Calculated properties

ZrCs$_{2}$Se$_{3}$ (space group Cmcm, no. 63), neutral O at an interstitial site, 24-atom cell
functional: GGA-PBEsol
computed width of the largest electronic gap close to E$_{F}$: 1.356 eV
computed electronic gap between occupied and empty levels: 1.356 eV

CoHfSi$_{3}$ (space group Cmmm, no. 65)
functional: HSE
computed electronic band gap: 0.00 eV